{"formula": "RbKAuAs", "sg": "Ama2", "case": "at 6 GPa", "xc": "HSE06", "calculated band gap Eg [eV]": 1.54}
{"formula": "MgCdSeTe", "sg": "R3m", "case": "at 4 GPa", "xc": "MS0", "calculated band gap Eg [eV]": 1.67}
{"formula": "SnSi6C", "sg": "Cm", "xc": "HSE06", "calculated band gap Eg [eV]": 0.00}
{"formula": "MgPbZnSe3", "sg": "P3m1", "case": "lattice fixed to that of MgHgZnSe3", "xc": "r²SCANh", "calculated band gap Eg [eV]": 1.72}
{"formula": "YWN3", "sg": "R3c", "case": "-3% uniaxial strain along [11-20]", "xc": "DD-PBE0+SOC", "calculated band gap Eg [eV]": 1.85}
{"formula": "Ga2Al2As3Sb", "sg": "C2", "case": "-1% biaxial strain in the (001) plane", "xc": "HSE06", "calculated band gap Eg [eV]": 1.54}
{"formula": "Pb2Sc2STe4", "sg": "R3m", "xc": "TASK", "remark": "doubtful: so small a gap may close between the k-points", "calculated band gap Eg [eV]": 0.06}
{"formula": "B27 TiSi", "case": "ε_biax = +1% in the (001) plane", "xc": "r²SCAN", "calculated band gap Eg [eV]": 0.00, "experiment": "unstrained TiSi (Pnma): band gap = 0 eV (metallic, no gap)"}